Computed values

orthorhombic BaCaCdAs$_{2}$ [Cmc2$_{1}$], (110) face, 8.6 Å thin film by TASK → calculated lowest direct bandgap 1.724 eV
orthorhombic Ti$_{2}$N$_{2}$O [Cmc2$_{1}$], (010) face, 6.0 Å thin film by N12-SX → ionisation energy 5.50 eV
orthorhombic La$_{2}$Ir$_{2}$Cu [Immm], (100) face, 4.3 Å thin film by BEEF-vdW → work function Φ 2.87 eV
Hf2MoPtSi2 [Pmn21], (010) surface, 13.4 Å film by PET-MAD-S 1.6 (machine-learned potential) → surface energy σ 2.84 J/m^2
monoclinic Zr$_{2}$PdNiGe$_{4}$ [Pm] by DFT (r2SCAN) → N(E) within ~0.4 eV of E$_{F}$ 0.365 states/eV per atom
monoclinic CuNiZn$_{2}$Si [P2/m] by hybrid DFT (HSE06) → calculated band gap 0.00 eV
NaLuO2 [R-3m], (10-10) surface, 3.8 Å film by hybrid DFT (HSE06) → ionisation energy 4.09 eV
RbBe4As3 [P4/mmm], neutral As vacancy (4-fold site), 32-atom cell by RS-DDH (remark: doubtful: the moment doesn't fit the electron count, so bands are partly filled on this k-mesh) → calculated widest DOS gap near the Fermi level E$_{F}$ 1.112 eV, calculated HOMO-LUMO gap 0.000 eV, net spin magnetisation per cell 0.750 μB, maximum atom-resolved spin moment 0.056 μB
tetragonal AgCu$_{2}$Al$_{4}$ [I4mm] by DFT (r2SCAN) → lattice constant a 2.780 Å, c-axis length 26.56 Å
cubic U$_{3}$ReO$_{12}$ [Im$\bar{3}$m] by DFT (r2SCAN) (remark: doubtful) → N(E) within ~0.4 eV of E$_{F}$ 0.365 states/eV per atom, spin polarization near the Fermi level 71.74 %
SrAlNbO5 [C2/c], Sn substituting for Nb, 1 in 4 by DFT (r2SCAN) → net spin magnetisation per cell 1 μB, maximum atom-resolved spin moment 0.117 μB
SrS$_{3}$, (100)-oriented film, approximately 13 Å thick, with Se on the outermost S sites by DFT (r2SCAN) → EA 3.93 eV
Ag3Pd3Sn2 [Pmm2] by DFT (r2SCAN) → cell volume per atom 17.2 Å3/atom
trigonal Ru$_{3}$Rh$_{2}$Co$_{7}$ [P3m1] by rMS-RPBEl (remark: doubtful: it includes the strain energy of another functional's geometry) → E$_{f}$ 0.10 eV atom⁻¹
monoclinic PdAuCu$_{3}$ [C2/c], (001) face, 6.5 Å thin film by WC → N(E) within ~0.2 eV of E$_{F}$ 0.314 states/eV per atom
tetragonal BaPbCl$_{4}$ [P4/mmm] by DFT (LDA) (remark: doubtful: it includes the strain energy of another functional's geometry) → E$_{f}$ -2.03 eV atom⁻¹